Computed values

- α-cristobalite SiO2(101) surface with 2.4 trimethylsiloxy groups/nm² and 2.4 OH/nm², etch step (*O)Si(CH3)3 + HF(g) + MeOH(g) → (*O)SiF(CH3)2 + CH3OH(g) + CH4(g) (HF replacing CH3, with MeOH as the proton's relay), 1.63 nm² cell: RPBE//r2SCAN+rVV10 (remark: not checked against measurements) ΔEco-ads of the two molecules prior to reaction (negative means binding) -0.30 eV, overall reaction energy, separated reactants to separated products -1.96 eV, overall reaction energy at the most favorable site found, separated reactants to separated products -2.23 eV, final-state energy before desorption, relative to the separated reactants -1.71 eV
- Ge(111) surface with each topmost Ge atom bonded to one H atom, etch step (*Ge)SiH(OH)2 + HF(g) + H2O(g) → *GeH + H2O(g) + SiHF(OH)2(g) (HF breaking the last Si-Ge back bond, with H2O as the proton's relay), 1.25 nm² cell: r2SCAN+rVV10 (remark: not checked against measurements) pre-reaction coadsorption energy of the two molecules (negative values indicate binding) -1.17 eV, overall reaction energy (isolated reactants to isolated products) -1.24 eV, adsorbed product complex energy with respect to the isolated reactants -1.91 eV, ΔE_des for removal of both gas-phase products 0.66 eV